Simulation summary

rev-vdW-DF2//r²SCAN+rVV10 run on a-SiO₂ surface, F surface density 4.1 nm⁻², ligand transfer F* + HCOOH → HCOO* + HF, which hands HCOO to a top Si atom (originally bonded to 3 O and 1 F), 1.45 nm² slab cell (remark: r2SCAN+rVV10 missed its lab check on barriers; one patch of a glass that a learned potential made; the surface is metastable, as it has a lower form) finished: activation barrier (from the adsorbed state) = 1.00 eV, transition-state energy (relative to the separated reactants) = 0.54 eV, reverse barrier (from the adsorbed products) = 0.45 eV, overall barrier (largest rise from any state to a later one, desorption included) = 1.01 eV